Calculated properties

[PBEsol] Zn diffusion along the (101̄3)[12̄10] symmetric tilt grain boundary in hcp Ru (remark: the same calculation in r2SCAN missed its lab check): energy of the segregated solute minus that at its most stable site in bulk Ru = -0.67 eV